DFT results

monoclinic tantalum oxynitride (TaON) (C2/m, No. 12), oxygen self-interstitial by DFT-HSE06 → transition level ε(2+/0) measured from the VBM 1.65 eV, transition level ε(2+/0) measured down from the CBM 1.72 eV, transition level ε(0/2-) measured from the VBM 3.18 eV, transition level ε(0/2-) measured down from the CBM 0.19 eV
orthorhombic BeZnTe2 (Pmn21, No. 31), beryllium self-interstitial by DFT-HSE06 → transition level ε(2+/+) measured from the VBM 0.55 eV, transition level ε(2+/+) measured down from the CBM 2.02 eV, transition level ε(+/0) measured from the VBM 0.99 eV, transition level ε(+/0) measured down from the CBM 1.58 eV, transition level ε(0/2-) measured down from the CBM 0.29 eV
tetragonal HgCu2O4 (I41/a, No. 88), chromium incorporated on the copper sublattice by r²SCAN with HSE06 band edges (remark: further charges may be stable) → transition level ε(3+/2+) measured from the VBM 0.17 eV
orthorhombic Nb2BaO4 (Pbcm, No. 57), vacant oxygen site, Wyck. 4d, x/a = 0.48, y/b = 0.65, z/c = 0.25 by r²SCAN with HSE06 band edges → transition level ε(0/-) measured from the VBM 1.09 eV, transition level ε(0/-) measured down from the CBM 0.37 eV